First-principles data

Compound	Symmetry	Case	Functional	Remark	Result
gas-phase protolysis Al(CH3CH(CH3)O)(CH3)2 + HCOOH → Al(CH3CH(CH3)O)(HCOO)(CH3) + CH4	-	-	CCSD(T)//ωB97X-D3(BJ)	-	reaction enthalpy at 298 K -207.1 kJ/mol
non-crystalline HfO2 with 6.7 surface OH groups per square nanometer	-	reaction [C6H6N]* + Hf(MeCp)2Me2 → Me* + [C6H6N]Hf(MeCp)2Me (Hf(MeCp)2Me2 = dimethylbis(methylcyclopentadienyl)hafnium) at a full inhibitor layer of aniline (bound by aniline + OH* → C6H6N* + H2O; 4.2 per nm²), surface cell area 1.19 nm², p = 10 Pa	transition-state theory on HSE06-D3(BJ)//r²SCAN+rVV10	not checked against measurements; a higher saddle may lie on the way; crowded by its periodic images; from a constrained structure, not a true saddle; one patch of a glass that a learned potential made; with estimated vibrations	Arrhenius activation energy of the reaction from the adsorbed state (250 °C) 2.26 eV; log10 of the rate constant of the reaction from the adsorbed state in s⁻¹ (250 °C) -10.5
gas-phase dissociative electron attachment e⁻ + GeMe3(NC4H8) → GeMe3⁻ + NC4H8	-	ligand: pyrrolidino	B2GP-PLYP-D3(BJ)//ωB97X-D3(BJ)	not checked against measurements	thermochemical threshold energy at 0 K 2.13 eV
α-cristobalite SiO2(101) surface with 4.9 single silanol groups per nm²	-	C atom (in C3H7AlO; bonded to 3 H and C; one of 2 alike) of the adsorbed product of the step O-AlMe(OiPr)* + H → O-Al(OiPr)* + CH4 (earlier: AlMe2(OiPr) monomer binds at O-H and loses Me as CH4), areal coverage of 0.61 per square nanometer	r²SCAN on r²SCAN+rVV10 geometries	the product may have lower forms	Bader charge of C (ground state) 0.01 e; Bader charge of C (with the core hole, counting its charge) -1.08 e; adsorbate's gain of Bader electrons with the core hole (which overstates the charge transfer) 0.07
gaseous GaMe(iBu)	-	name: isobutyl(methyl)gallium	ωB97X-D3(BJ)	-	Hirshfeld charge on the Ga atom 0.31 e; Hirshfeld charge on the methyl ligand -0.17 e; Hirshfeld charge on the isobutyl ligand -0.14 e; Hirshfeld spin population on the Ga atom 0.70; Hirshfeld spin population on the methyl ligand 0.12; Hirshfeld spin population on the isobutyl ligand 0.18
gaseous BMe2(NH2)	-	name: aminodimethylborane	r²SCAN-D4//ωB97X-D3(BJ)	this method's mean absolute error is over its lab check's limit	vertical ionization energy 10.16 eV
H interstitial near the Si4O5N2–Si(001) interface	-	1.3 Å from interface 1 into the Si, q = +1: bonded to 1 Si, q = -1: bonded to 1 Si	HSE06	one site in one model; one charge is only metastable; includes a wider rearrangement of the stack; a lower state of another sort isn't counted; not converged with the cell's size; its depth differs with its charge; this method missed its lab check; includes rebonding	mass-weighted displacement ΔQ between the charge states (0/-1) 10.4 amu^½ Å
cubic Y2O3	Ia-3	F on O's site, charge -1, atom: O with 4 Y at 2.21 to 2.30 Å and 1 F at 2.56 Å, 2.6 Å from the defect	HSE06 ΔSCF on r²SCAN geometries	such values missed their lab check	core-level O 1s binding-energy shift (relative to the perfect crystal) -0.53 eV
cluster of 2 Ru atoms on Ir(111)	-	best structure from the search, no reaction with the substrate	RPBE	the same calculation in r2SCAN+rVV10 missed its lab check	binding energy per atom against isolated adatoms (positive if bound) 0.28 eV; energy to detach one atom as an isolated adatom 0.57 eV; energy per atom relative to the bulk metal 1.39 eV; binding energy per atom against free atoms (positive if bound) 4.59 eV
Al(Me-amd)(C2H5)2 adsorbed on Al-terminated RuAl(100)	-	Me-amd: N,N'-dimethylacetamidinate	rev-vdW-DF2	-	shortest bond from adsorbate Al to surface Al 2.54 Å; shortest bond from adsorbate Al to surface Ru 2.60 Å; shortest bond from adsorbate C to surface Al 2.27 Å; shortest bond from adsorbate N to surface Al 2.07 Å; longest Al-C bond length within the adsorbate 2.20 Å; longest C-C bond length within the adsorbate 1.54 Å
isolated neutral La–Pt diatomic system	-	lowest-energy spin-unrestricted solution found	scalar-relativistic ωB97M-V	unlike r2SCAN's	net number of unpaired spins (0.7 Å apart) 3
gaseous BiMe3	-	name: trimethylbismuth	PBE0-D3(BJ)//ωB97X-D3(BJ)	-	adiabatic ionization energy 7.89 eV